Cs2AgBiBr6 in No. 123, +4.5% uniaxial strain along [100]
functional: PBEsol
strain energy per atom: 8.567 meV atom⁻¹
uniaxial stress σ (positive in tension): 1.716 GPa